DFT results

Compound & Space group & System & Theory & Remark & Result \\
\hline
the hcp Ru(0001) / about 10 Å of melt-quenched TaN / fcc Cu(111) junction & - & the lowest in energy of 3 small samples, listed from the bottom up, matched at 12:13 surface cells, strained by up to 1.4%, each crystal's close-packed rows turned from the last one's by 16° & DFT (r2SCAN) & this method missed its lab check; a learned potential made the glass & rigid work of separation (at the weakest rigid cut) 2.73 J/m²; relaxed work of separation (at the weakest rigid cut) 2.25 J/m²; rigid work of separation (between the lower Ru and the TaN) 5.66 J/m²; rigid work of separation (between the TaN and the upper Cu) 2.73 J/m² \\
L12 Al3Sc(111) / about 10 Å of melt-quenched TaN / L12 Al3Sc(111) junction & - & mean of 3 small samples, listed from the bottom up, close-packed rows parallel, the two leads twinned & DFT (r2SCAN) & this method missed its lab check; a learned potential made the glass; the film has reacted with the leads & rigid work of separation (at the weakest rigid cut) 2.50 J/m²; relaxed work of separation (at the weakest rigid cut) 2.27 J/m² \\
hcp Ru(0001) / about 10 Å of melt-quenched W2B / hcp Ru(0001) junction & - & 3-sample average of small cells, stacking order bottom to top, parallel close-packed rows & DFT (r2SCAN) & this method missed its lab check; a learned potential made the glass; the film has reacted with the leads; it has moments that may be an artifact & rigid work of separation (at the weakest rigid cut) 5.32 J/m²; relaxed work of separation (at the weakest rigid cut) 4.91 J/m² \\
the fcc Cu(111) / about 10 Å of melt-quenched Ti2ON / fcc Cu(111) junction & - & the lowest in energy of 3 small samples, listed from the bottom up, close-packed rows parallel, the two leads aligned & DFT (r2SCAN) & this method missed its lab check; a learned potential made the glass & rigid work of separation (at the weakest rigid cut) 2.69 J/m²; relaxed work of separation (at the weakest rigid cut) 1.79 J/m²; rigid work of separation (between the lower Cu and the Ti2ON) 2.69 J/m²; rigid work of separation (between the Ti2ON and the upper Cu) 2.76 J/m² \\
Al3Nb & I4/mmm & (001) cleavage, D022 structure, cut between atomic planes 2.14 Å apart, with Al outermost on one side and Nb and Al on the other & r2SCAN+rVV10 on r2SCAN geometries & not checked against measurements & rigid work of separation (both faces together, unrelaxed) 5.05 J/m²; peak traction (in rigid separation, estimated at r2SCAN's peak opening) 30.6 GPa \\
hcp Ru(0001) / about 10 Å of melt-quenched Ti3SiN4 / hcp Ru(0001) junction & - & best of 3 small samples by total energy, bottom/middle/top order, close-packed rows ∥ close-packed rows & DFT (r2SCAN) & this method missed its lab check; a learned potential made the glass & rigid work of separation (at the weakest rigid cut) 3.70 J/m²; relaxed work of separation (at the weakest rigid cut) 2.73 J/m²; rigid work of separation (between the lower Ru and the Ti3SiN4) 3.70 J/m²; rigid work of separation (between the Ti3SiN4 and the upper Ru) 4.14 J/m² \\
C11b WSi2(110) / about 10 Å of melt-quenched TaN / C11b WSi2(110) junction & - & best of 3 small samples by total energy, bottom/middle/top order, close-packed rows ∥ close-packed rows & DFT (r2SCAN) & this method missed its lab check; a learned potential made the glass & rigid work of separation (at the weakest rigid cut) 3.99 J/m²; relaxed work of separation (at the weakest rigid cut) 3.24 J/m²; rigid work of separation (between the lower WSi2 and the TaN) 4.50 J/m²; rigid work of separation (between the TaN and the upper WSi2) 3.99 J/m² \\
bcc-W(110)/WO2/bcc-W(110) with a roughly 7 Å melt-quenched WO2 layer & - & best of 3 small samples by total energy, bottom/middle/top order, close-packed rows ∥ close-packed rows & DFT (r2SCAN) & this method missed its lab check; a learned potential made the glass; the film has reacted with the leads & rigid work of separation (at the weakest rigid cut) 2.69 J/m²; relaxed work of separation (at the weakest rigid cut) 1.18 J/m²; rigid work of separation (between the lower W and the WO2) 6.55 J/m²; rigid work of separation (between the WO2 and the upper W) 6.56 J/m² \\
C & P63/mmc & cleavage on the (10-10) plane, graphitic structure, a cut that shares one atomic plane's atoms between the two sides & r2SCAN+rVV10 & not checked against measurements; r2SCAN probably overstates the clean faces' magnetism; this cut was chosen for its relaxed work, and a flat one may break fewer bonds & rigid work of separation (both faces together, unrelaxed) 11.85 J/m²; peak traction (in rigid separation) 112.6 GPa; opening at the peak traction 0.45 Å; rigid work of separation per broken bond 6.05 eV \\
fcc Cu(111) / ~10 Å melt-quenched W2B / fcc Cu(111) junction & - & mean of 3 small samples, listed from the bottom up, close-packed rows parallel, the two leads aligned & DFT (r2SCAN) & this method missed its lab check; a learned potential made the glass; the film has reacted with the leads & rigid work of separation (at the weakest rigid cut) 3.08 J/m²; relaxed work of separation (at the weakest rigid cut) 2.98 J/m² \\
fcc Ir(111) / ~15 Å melt-quenched TaN / fcc Ir(111) junction & - & mean of 3 small samples, listed from the bottom up, close-packed rows parallel, the two leads twinned & DFT (r2SCAN) & this method missed its lab check; a learned potential made the glass & rigid work of separation (at the weakest rigid cut) 3.83 J/m²; relaxed work of separation (at the weakest rigid cut) 3.59 J/m² \\
bcc-W(110)/TiN/bcc-W(110) with a roughly 10 Å melt-quenched TiN layer & - & 3-sample average of small cells, stacking order bottom to top, parallel close-packed rows & DFT (r2SCAN) & this method missed its lab check; a learned potential made the glass; the film is partly ordered & rigid work of separation (at the weakest rigid cut) 4.88 J/m²; relaxed work of separation (at the weakest rigid cut) 3.17 J/m² \\
the fcc Ir(111) / about 10 Å of melt-quenched Ta2N / fcc Ir(111) junction & - & the lowest in energy of 3 small samples, listed from the bottom up, close-packed rows parallel, the two leads twinned & DFT (PBEsol) & the same calculation in r2SCAN missed its lab check; a learned potential made the glass & rigid work of separation (at the weakest rigid cut) 4.15 J/m²; relaxed work of separation (at the weakest rigid cut) 3.95 J/m²; rigid work of separation (between the lower Ir and the Ta2N) 6.70 J/m²; rigid work of separation (between the Ta2N and the upper Ir) 6.43 J/m² \\
CsCl-type RuAl(110) / about 10 Å of melt-quenched Ta3SiN2 / CsCl-type RuAl(110) junction & - & best of 3 small samples by total energy, bottom/middle/top order, close-packed rows ∥ close-packed rows & RPBE & the same calculation in r2SCAN missed its lab check; a learned potential made the glass & rigid work of separation (at the weakest rigid cut) 3.64 J/m²; relaxed work of separation (at the weakest rigid cut) 3.57 J/m²; rigid work of separation (between the lower RuAl and the Ta3SiN2) 3.88 J/m²; rigid work of separation (between the Ta3SiN2 and the upper RuAl) 3.82 J/m² \\
fcc Ir(111) / ~10 Å melt-quenched Ta3SiN2 / fcc Ir(111) junction & - & E_min of 3 small samples, layers bottom to top, close-packed rows parallel, leads mutually aligned & DFT (PBEsol) & the same calculation in r2SCAN missed its lab check; a learned potential made the glass & rigid work of separation (at the weakest rigid cut) 4.28 J/m²; relaxed work of separation (at the weakest rigid cut) 4.12 J/m²; rigid work of separation (between the lower Ir and the Ta3SiN2) 5.80 J/m²; rigid work of separation (between the Ta3SiN2 and the upper Ir) 6.28 J/m² \\
Al3Ti & I4/mmm & (110) cleavage, D022 structure, cut between atomic planes 1.35 Å apart, with Al outermost on one side and Ti and Al on the other & DFT (r2SCAN) & not checked against measurements; r2SCAN probably overstates the clean faces' magnetism & rigid work of separation (both faces together, unrelaxed) 4.02 J/m²; peak traction (in rigid separation) 25.9 GPa; opening at the peak traction 0.6 Å; rigid work of separation per broken bond 0.48 eV \\